At the LDA level, (Bi, Ta) co-doped rutile TiO2 with 1 Bi and 1 Ta on Ti sites in 16 formula units (configuration: lowest energy found, geometry: stress-free, space group: C2, axes: ideal rutile with a ≤ b, single domain, 0 K, fixed strain) (remark: the same calculation in r2SCAN+rVV10 missed its lab check; the rutile cell can't hold a distortion that may lower it; a very soft mode makes the permittivity uncertain along one axis; functionals disagree on how polar it is; the cell is polar, so this may be a frozen ferroelectric's response; undoped rutile TiO2 comes out much too soft) shows an orientationally averaged static dielectric constant of 358, a static relative permittivity along the a axis of 219, a static permittivity εb of 219 and a static permittivity parallel to the c axis of 640. According to PBEsol, random substitution of silicon by magnesium in nickel monosilicide in Pnma (c = 12.0/100 per lattice site, or 24% relative to Si sites only) (remark: a cell changed shape, which a film might not allow) has a root mean square deviation (RMSD) of atomic positions from the lattice sites of 0.28 angstrom and a maximum principal strain across cells, referenced to the volume-matched perfect crystal, with an uncertainty of up to 2 percentage points of 4.6 %.